compound, symmetry, system, functional, remark, result, measured
Tl2Ag2TeS, #11, (10-1)-oriented surface, r2SCAN meta-GGA, -, surface formation energy 0.25 J/m², -
K2HgZn2SnTe6, #15, (10-1)-oriented surface, r2SCAN+rVV10, perhaps lowered by a distortion, surface formation energy 0.35 J/m², -
HgTe4, #152, "carriers: holes, per-atom: 0.1", r2SCAN meta-GGA, -, superconducting critical temperature Tc at a hole concentration of 0.1 per atom in r2SCAN 4.3 K; r2SCAN-based critical temperature for superconductivity in anisotropic theory under p-type doping of 0.1 holes per atom 4.3 K; electron-phonon coupling strength calculated with r2SCAN at a hole concentration of 0.1 per atom 0.91; logarithmic average phonon frequency ω_log at 0.1 holes per atom in r2SCAN 6.2 meV, -
Ba8Pt3Cu, R-3m, -, "r2SCAN, with independent particles", -, 193 nm k value of the film 0.85; thin-film refractive index (n) at λ = 193 nm 0.81, -
BiScGaO4, #166, (0001)-oriented surface, r2SCAN meta-GGA, -, vacuum work function 1.88 eV, -
wurtzite AlSb, -, -, DD-r2SCANH with spin-orbit coupling, -, "bandgap difference (lowest direct − fundamental, DD-r2SCANH) 0.00 eV", -
RuN3F2, #2, start: r²SCAN, G0W0 from r2SCAN, -, "smallest vertical quasi-particle gap at the G₀W₀ level with an r²SCAN reference 4.41 eV; Eg,dir − Eg (G0W0 on r2SCAN) 0.00 eV", -
Dy3GaO6, #36, -, HSE06 hybrid DFT, 4f levels left out, computed lowest direct bandgap 5.47 eV; computed Eg^SOC 5.32 eV, -
tetragonal TlF, #129, -, HSE06 hybrid DFT, -, computed band gap 3.07 eV, -
Hf2Ni2GaAs, #122, -, r2SCAN meta-GGA, -, formation energy -0.80 eV atom⁻¹, -
Al3BS6, Pmn21, -, HSE06 hybrid DFT, -, computed lowest direct bandgap 3.20 eV, -
Fe5O8, #36, -, r2SCAN meta-GGA, -, magnetization M 0.00 μ_B/atom, -
La2(SeO3)3, #62, -, HSE06 hybrid DFT, -, computed band gap 5.05 eV, -
MgTi2N3, #12, spin-orbit: if heavy, r2SCAN meta-GGA, -, "electrical resistivity of a square nanowire 8 nm wide at 300 K (r2SCAN, with any SOC correction) 46.7 μΩ cm", -
MgS2, #205, -, r2SCANh, -, volume per atom 18.9 A^3/atom, -
LuHgF5, C2/c, -, PBE0, -, εs 12.6, -
KLiMgSbP, #129, (001)-oriented surface, r2SCAN+rVV10, -, surface formation energy 0.54 J/m², -
C-type Gd2O3, -, temperature: 300, "Boltzmann equation in PET-OMat, on a structure that the potential relaxed and DFT didn't", without scattering by spins, "κph,b (300 K, MLIP + BTE) 8.48 W/mK; phonon thermal conductivity along the c axis at 300 K from the BTE with an ML potential 8.48 W/mK", thermal conductivity 0.1 W/(cm K)
Li2MgB4, #166, spin-orbit: if heavy, r2SCAN meta-GGA, -, "logarithmic moment ω_log of the Eliashberg spectral function at the r2SCAN level, after any spin-orbit correction 59.1 meV; clean-limit λL (r2SCAN, SOC-corrected where applicable) 50 nm; clean-limit coherence length (r2SCAN, with any SOC correction) 70 nm; r2SCAN pairing gap variation over the Fermi surface, with spin-orbit correction if any 197 %; λ⟨ω²⟩ (r2SCAN, with any SOC correction) 2535 meV²", -
double perovskite Ba2YNbO6, -, "gap: HSE06, wavelength: 190, period: 100, width: 30, height: 150", "r2SCAN with the gap of HSE06, with independent particles", -, thin-film refractive index (n) at λ = 190 nm 2.15; 190 nm k value of the film 1.19, -
Al6Sb4O15, #143, -, r2SCAN meta-GGA, -, calculated density 4.39 g/cc; formation energy with respect to competing phases 20 meV per atom; crystal binding energy relative to isolated atoms 5.52 eV atom⁻¹, -
Mg2GaAlO5, #46, -, TASK, -, computed min. direct gap minus Eg (TASK mGGA) 0.00 eV, -
NiSO4, #63, (111)-oriented surface, r2SCAN meta-GGA, -, surface formation energy 0.70 J/m², -
Pb4Cu2Se3S2, #12, -, r2SCAN meta-GGA, -, volume per atom 25.4 A^3/atom, -
MnTi2O5, C2/c, -, derived from displacements and Berry phases for the dielectric response (r2SCAN), -, frequency of the softest polar mode 127 cm^-1, -
CsMgH3, #194, -, r2SCANh, -, volume per atom 18.4 A^3/atom, -
LuAlTeO6, P312, -, HSE06 hybrid DFT, -, computed lowest direct bandgap 5.52 eV, -
Sc4CN3, #221, -, r2SCAN meta-GGA, -, "charge-current spin polarization Pj (majority spin positive) 0.00 %; lowest plasma frequency ωp along any direction 4.07 eV; intraband plasma frequency maximised over crystal directions 4.07 eV; bulk resistivity times mean free path, ρ0λ 17.3 10⁻¹⁶ Ω m²; resistivity × electron MFP, best axis 17.3 10⁻¹⁶ Ω m²; highest ρλ among the transport axes 17.3 10⁻¹⁶ Ω m²", -
Pd2AgZn, #139, spin-orbit: if heavy, r2SCAN meta-GGA, relaxed again into space group Fm-3m, "phonon-limited resistivity at 300 K along the most conductive direction (r2SCAN, with any spin-orbit correction) 3.24 μΩ cm; ratio of worst-direction to best-direction resistivity in r2SCAN, after any SOC correction 1.00; electrical resistivity due to phonon scattering at 77 K in the Ziman approximation, using r2SCAN with any correction for spin-orbit interaction 0.63 μΩ cm; relative increase in electron-phonon resistivity with temperature at 300 K in r²SCAN (spin-orbit correction included, if any) 0.349 % per K; τ_Drude(300 K) 43.2 fs; r2SCAN plasma frequency 5.91 eV", -
H2Se4O9, P-1, -, r2SCAN+rVV10, -, formation energy -0.80 eV atom⁻¹, -
Sr2CdH4F2, I4/mmm, -, r2SCAN meta-GGA, -, G-modulus 24 GPa; tensile modulus 62 GPa, -
SrCu9Ge4, I4/mcm, -, r2SCAN meta-GGA, -, formation energy -0.17 eV atom⁻¹, -